DFT results

* trigonal Ga4N3As [P3m1], +1.5% equibiaxial strain in (10-10): HSE06 density of states N(E) averaged over approximately EF ± 0.2 eV 0.065 states/eV per atom
* trigonal La3As2Sb [P-3m1]: optB88-vdW density of states N(E) averaged over approximately EF ± 0.2 eV 0.149 states/eV per atom
* tetragonal ScRuCo2C [P4/mmm], -2% equibiaxial strain in (001): r²SCAN density of states N(E) averaged over approximately EF ± 0.2 eV 0.393 states/eV per atom, DOS spin polarization near EF -23.88 %, maximum atom-resolved spin moment 0.742 μ_B, elastic strain energy 11.16 meV/atom, mean biaxial stress (tension positive) -7.548 GPa
* InSH [P-6m2], on the lattice of ScSH: r²SCAN density of states N(E) averaged over approximately EF ± 0.2 eV 0.251 states/eV per atom, average vF 5.297 10⁵ m/s
* tetragonal Sc2HfCu [P4/mmm], uniaxially strained by -0.5% along [001]: LDA density of states N(E) averaged over approximately EF ± 0.2 eV 1.002 states/eV per atom, average vF 2.867 10⁵ m/s
* Zr2Al [P63/mmc], on the lattice of Ti2Al: SCAN+rVV10 density of states N(E) averaged over approximately EF ± 0.2 eV 0.715 states/eV per atom
* Nb2PtPd [I4/mmm]: LDA density of states N(E) averaged over approximately EF ± 0.2 eV 0.673 states/eV per atom, average vF 5.646 10⁵ m/s
* tetragonal indium antimonide [P4/nmm]: r2SCAN+D3(BJ) density of states N(E) averaged over approximately EF ± 0.2 eV 0.261 states/eV per atom
* 1T-tantalum diselenide: HSE06+D3(BJ) density of states N(E) averaged over approximately EF ± 0.2 eV 0.374 states/eV per atom, average vF 7.121 10⁵ m/s
* tetragonal LaYCuZn [P4mm]: HSE06 density of states N(E) averaged over approximately EF ± 0.2 eV 0.742 states/eV per atom, average vF 3.812 10⁵ m/s, Voigt–Reuss–Hill shear modulus 27.07 GPa, E_Hill 69.75 GPa, elastic constant C11 85.03 GPa, elastic constant C12 36.80 GPa
* tetragonal LaAu2Ag2 [I4/mmm]: PBEsol density of states N(E) averaged over approximately EF ± 0.2 eV 0.422 states/eV per atom, Voigt–Reuss–Hill shear modulus 22.99 GPa, E_Hill 64.07 GPa, elastic constant C11 110.0 GPa, elastic constant C12 99.37 GPa, elastic constant C13 82.59 GPa
* orthorhombic CaCuC2 [Amm2]: HSE03 density of states N(E) averaged over approximately EF ± 0.2 eV 0.245 states/eV per atom, average vF 5.418 10⁵ m/s
* tetragonal TaIr [I4_1/amd]: r2SCAN-L density of states N(E) averaged over approximately EF ± 0.2 eV 0.566 states/eV per atom, average vF 4.649 10⁵ m/s
* TaNbRu6 [P4/mmm]: r²SCAN density of states N(E) averaged over approximately EF ± 0.2 eV 1.091 states/eV per atom
* FrAgF5 [C2/m]: r2SCAN+D3(BJ) density of states N(E) averaged over approximately EF ± 0.2 eV 0.074 states/eV per atom
* rhombohedral CaPd2Sn [R-3m], uniaxially strained by +4.5% along [1-100]: MVS density of states N(E) averaged over approximately EF ± 0.2 eV 0.480 states/eV per atom, average vF 7.302 10⁵ m/s
* cubic TiOsTl2 [F-43m]: LDA density of states N(E) averaged over approximately EF ± 0.2 eV 0.832 states/eV per atom, average vF 2.864 10⁵ m/s
* orthorhombic Li5AgCu4 [Cmmm], uniaxial ε_[100] = -2.25%, ε⊥ = 0: HSE12 density of states N(E) averaged over approximately EF ± 0.2 eV 0.243 states/eV per atom, longitudinal stress in uniaxial tension (+) or compression (−) -1.906 GPa
* Mg3Zr2 [R-3m], +1% biaxial strain in the (0001) plane: rVV10 density of states N(E) averaged over approximately EF ± 0.2 eV 0.751 states/eV per atom, elastic strain energy 1.622 meV/atom, mean biaxial stress (tension positive) 1.156 GPa
* hexagonal Zr4InO2S [P-6m2]: r2SCAN+D3(BJ)-ATM density of states N(E) averaged over approximately EF ± 0.2 eV 0.509 states/eV per atom
* rhombohedral Sc4PdNi2Cu [R-3m], +1.5% shear deformation between [0001] and [1-100]: r2SCAN-L density of states N(E) averaged over approximately EF ± 0.2 eV 0.665 states/eV per atom
* orthorhombic CaCuIn2 [Cmcm], under an applied pressure of 1 GPa: HISS density of states N(E) averaged over approximately EF ± 0.2 eV 0.243 states/eV per atom
* orthorhombic VCu2 [Cmcm]: PBEsol density of states N(E) averaged over approximately EF ± 0.2 eV 0.842 states/eV per atom
* orthorhombic VWIrNi [Pmmm]: LDA density of states N(E) averaged over approximately EF ± 0.2 eV 0.585 states/eV per atom, average vF 4.809 10⁵ m/s